When the (F_i–O_i) defect complex in diamond cubic elemental silicon (Fd-3m) (charge -1, atom: Si with 1 O at 1.65 Å, 1 F at 1.84 Å and 3 Si at 2.34 to 2.42 Å, 1.7 Å from the defect) is calculated with HSE06 ΔSCF on r2SCAN geometries (remark: such values missed their lab check; one k-point can split like atoms by about 0.3 eV; the frozen core may make Si's shifts 10 to 20% too large), the binding-energy shift of the Si 2p photoemission peak from its position in the defect-free material is 0.40 eV.
When a Si atom (bonded to 3 C at 1.90 Å; 0.0 Å from the defect's centre; 0.7 Å into the 4H-SiC from the interface at the Si face (0001) of 4H-SiC) at a Si dangling bond (backed by three C) (charge 0; spin moment 1 μB; 0.7 Å into the 4H-SiC from the interface at the Si face (0001) of 4H-SiC) in a stack of nitrided SiO2 on the polar faces of 4H-SiC is calculated with r2SCAN ΔSCF on HSE06 geometries (remark: atoms' shifts narrowly missed their lab check; one small model of the interface; the mean of any spin-split line; the frozen core made Si's shifts 12% too large in test molecules), the Si 2p core-level shift (CLS) referenced to the average binding energy inside the 4H-SiC with the defect absent is -0.18 eV.
We ran r2SCAN ΔSCF on HSE06 geometries on a Si atom (bonded to 4 O at 1.59 to 1.81 Å; 3.1 Å from the defect's centre; 5.0 Å into the amorphous SiO2 from the interface) at a Si dangling bond (backed by three O) (charge +1; 4.0 Å into the amorphous SiO2 from the interface) in a stack of SiO2 on Si(110) (remark: atoms' shifts narrowly missed their lab check; one small model of the interface; atoms move off their sites; a final state kept from drawing electrons into an empty level; the frozen core made Si's shifts 12% too large in test molecules) and found that its Si 2p core-level shift relative to the same atom in the defect-free structure is 1.47 eV.
When a C_i center in 4H-carborundum (4H polytype, charge -2, on the C site with 4 Si at 1.89 Å, atom: Si with 4 C at 1.70 to 1.89 Å, 1.7 Å from the defect) is calculated with PBEsol ΔSCF on r2SCAN geometries (remark: such values missed their lab check; the frozen core may make Si's shifts 10 to 20% too large), the silicon 2p core-electron binding energy minus its value at the same site in the defect-free lattice is -1.88 eV and the Si 2p core-level binding energy shift relative to the average over Si sites in the perfect crystal is -1.86 eV.
We ran HSE06 ΔSCF on a Si atom (bonded to 3 O at 1.61 to 1.64 Å and 1 Si at 2.38 Å; 1.1 Å from the defect's centre; 4.1 Å into the amorphous SiO2 from the interface) at an O vacancy (charge 0; 4.7 Å into the amorphous SiO2 from the interface) in a stack of SiO2/strained-Si0.75Ge0.25(110) (in-plane lattice constant of Si) (remark: atoms' shifts narrowly missed their lab check; one small model of the interface; the frozen core made Si's shifts 12% too large in test molecules; includes this model's interface dipole) and found that its Si 2p CLS vs. the mean BE in the defect-free Si0.75Ge0.25 interior is 3.07 eV.
When a Si atom (bonded to 1 H at 1.47 Å, 1 O at 1.62 Å and 2 N at 1.74 to 1.78 Å; 1.9 Å into the amorphous Si4O5N2 from the interface) in a stack of Si4O5N2/Si(001) stack is calculated with r2SCAN ΔSCF on HSE06 geometries (remark: atoms' shifts narrowly missed their lab check; one small model of the interface; the frozen core made Si's shifts 12% too large in test molecules; includes this model's interface dipole), the Si 2p chemical shift from the average binding energy in the bulk-like region of the elemental Si is 2.79 eV.